Computed values

1. C2GaGeV4 (P-6m2), (11-20)-oriented surface, 4.4 Å thick film: HSE06 work function 3.83 eV
2. GeS4Sc5 (I4/m): PBEsol elastic constant C33 255.3 GPa, elastic constant C44 42.67 GPa, Poisson's ratio (Hill average) 0.247, longitudinal speed of sound in a polycrystal 6.804 km/s, transverse speed of sound in a polycrystal 3.946 km/s, elastic Debye temperature 500.3 K
3. Cu2LaO4Sb2Se2 (I4/mmm), cobalt at the copper position, substituted fraction x = 1/8: r2SCAN+rVV10 density of states within about 0.4 eV of the Fermi level 0.237 states/eV per atom, spin polarisation near the Fermi level 2.16 %, net spin moment of the cell 2.656 μB, largest spin moment on one atom 2.196 μB
4. As3Nb2P3Ta3V (C2), germanium at the arsenic position (next to 2 Nb and 4 Ta), Ge doping level: 11.1%: r2SCAN theoretical gap between filled and empty levels 0.000 eV
5. HfAgGe2 (P4/nmm), (100) surface, 5.8 Å film: PBEsol surface energy 1.67 J/m²
6. Al2GaIn4N7 (Cm), neutral gallium-on-indium antisite (site 3 of 4), 28-atom supercell, elemental reference states: HSE06 defect formation energy -1.17 eV
7. Mg3RhZn8 (Cm): LDA density of states within about 0.4 eV of the Fermi level 0.230 states/eV per atom
8. W3SnS7Se (P3m1), neutral S vacancy (site 3 of 7), 36-atom cell: r2SCAN+SOC (remark: doubtful: the cells may differ in a second way, such as a distortion that only some of them made, so their differences needn't come from the stated change) density of states within about 0.4 eV of the Fermi level 0.033 states/eV per atom